Computed values

r²SCAN+rVV10 run on pristine palladium (111) substrate, O atom (bonded to Ru, and to Pd of the surface; one of 3 alike) of intact adsorbed RuO4, surface coverage 0.95 nm⁻² finished: bond length d(O-Ru) = 1.77 Å, adsorbate–surface O–Pd bond length = 2.03 Å, vertical position with respect to the top non-H surface atom prior to adsorption = 2.1 Å
r²SCAN+rVV10 run on O-precovered Ru(0001) (0.25 ML, hcp sites, 2×2), surface O atom (bonded to Ru, and to W of the adsorbate; 1.0 Å above the adsorbate-free surface's top heavy atom) beside reacted WCl6 (split into Cl4W (on O and Ru) and 2 × Cl (on Ru)), surface coverage 0.99 nm⁻² (remark: other products may be lower) finished: bond length d(O-Ru) = 2.12 Å, r(O_surf–W_ads) = 1.75 Å